DFT results

compound & space group & system & theory & remark & minimum H ion energy to give the threshold recoil (for any lasting damage) [eV] & minimum He ion energy to give the threshold recoil (for any lasting damage) [eV] & minimum B ion energy to give the threshold recoil (for any lasting damage) [eV] & minimum F ion energy to give the threshold recoil (for any lasting damage) [eV] & minimum Ar ion energy to give the threshold recoil (for any lasting damage) [eV] & minimum As ion energy to give the threshold recoil (for any lasting damage) [eV] \\
\hline
GaAs & No. 216 & lattice As atom given an initial recoil energy, bonded to 4 Ga, 144-atom cell at 0 K, kicked along [1 0.08 0.09], 55° from pointing at a bonded neighbour, on a line that passes 1.5 Å from the Ga atom 4.5 Å ahead & r²SCAN molecular dynamics & not checked against measurements; from the kinematics of one head-on collision with a free atom & 261 & 71.1 & 31.1 & 21.2 & 15.1 & 13.7 \\
Si & No. 227 & lattice Si atom given an initial recoil energy, bonded to 4 Si, 144-atom cell at 0 K, kicked about 3° off [111], 3° from pointing at a bonded neighbour, on a line that passes 0.1 Å from the Si atom 2.4 Å ahead & r²SCAN molecular dynamics & not checked against measurements; may be too low, as the damage wasn't relaxed; from the kinematics of one head-on collision with a free atom & 93.4 & 28.6 & 15.6 & 13.0 & 12.9 & 15.8 \\
C & No. 227 & lattice C atom given an initial recoil energy, bonded to 4 C, 184-atom cell at 0 K, kicked about 3° off [100], 52° from pointing at a bonded neighbour, on a line that passes 0.2 Å from the C atom 3.5 Å ahead & r²SCAN molecular dynamics & not checked against measurements; from the kinematics of one head-on collision with a free atom & 109 & 41.5 & 31.2 & 32.8 & 43.7 & 65.3 \\
Al2O3 & - & recoiling Al atom, corundum structure, bonded to 6 O, 190-atom cell at 0 K, kicked about 3° off [0001], 46° from pointing at a bonded neighbour, on a line that passes 0.1 Å from the Al atom 2.6 Å ahead & r²SCAN molecular dynamics & this method missed its lab check in oxides; from the kinematics of one head-on collision with a free atom & 187 & 57.8 & 31.8 & 26.8 & 27.0 & 33.4 \\
SiC & P63mc & recoiling C atom, 4H polytype, on one of the polytype's inequivalent sites, bonded to 4 Si, 192-atom cell at 0 K, kicked along [0.59 -1 0.41 -0.04], 34° from pointing at a bonded neighbour, on a line that passes 0.4 Å from the C atom 3.0 Å ahead & r²SCAN molecular dynamics & not checked against measurements; from the kinematics of one head-on collision with a free atom & 99.4 & 37.9 & 28.5 & 29.9 & 39.9 & 59.6 \\
SiO$_2$ & - & lattice O atom given an initial recoil energy, α-quartz structure, bonded to 2 Si, 180-atom cell at 0 K, kicked about 3° off [0001], 68° from pointing at a bonded neighbour, on a line that passes 1.2 Å from the O atom 3.0 Å ahead & r²SCAN molecular dynamics & this method missed its lab check in oxides; from the kinematics of one head-on collision with a free atom & 61.4 & 21.4 & 14.2 & 13.8 & 16.8 & 23.6 \\
AlN & P63mc & recoiling N atom, wurtzite structure, bonded to 4 Al, 192-atom cell at 0 K, kicked about 3° off [10-10], 59° from pointing at a bonded neighbour, on a line that passes 0.5 Å from the Al atom 3.6 Å ahead & r²SCAN molecular dynamics & not checked against measurements; from the kinematics of one head-on collision with a free atom & 59.9 & 21.7 & 15.3 & 15.4 & 19.5 & 28.3 \\
SiGe & No. 216 & lattice Ge atom given an initial recoil energy, bonded to 4 Si, 144-atom cell at 0 K, kicked about 3° off [110], 33° from pointing at a bonded neighbour, on a line that passes 0.2 Å from the Ge atom 3.9 Å ahead & r²SCAN molecular dynamics & not checked against measurements; the damage is inferred, as a replacement chain ran right across the periodic cell; from the kinematics of one head-on collision with a free atom & 481 & 131 & 57.6 & 39.5 & 28.4 & 26.0 \\
MgO & Fm-3m & recoiling Mg atom, bonded to 6 O, 184-atom cell at 0 K, kicked along [-0.1 0.11 -1], 8° from pointing at a bonded neighbour, on a line that passes 0.3 Å from the O atom 2.1 Å ahead & r²SCAN molecular dynamics & this method missed its lab check in oxides; from the kinematics of one head-on collision with a free atom & 608 & 192 & 109 & 94.4 & 98.9 & 126 \\
Si$_3$N$_4$ & - & lattice Si atom given an initial recoil energy, β-Si3N4 structure, bonded to 4 N, 182-atom cell at 0 K, kicked along [-0.9 -0.1 1 -0.09], 56° from pointing at a bonded neighbour, on a line that passes 1.3 Å from the N atom 3.0 Å ahead & r²SCAN molecular dynamics & not checked against measurements; the damage is inferred, as a replacement chain ran right across the periodic cell; from the kinematics of one head-on collision with a free atom & 579 & 177 & 96.5 & 80.5 & 79.9 & 97.7 \\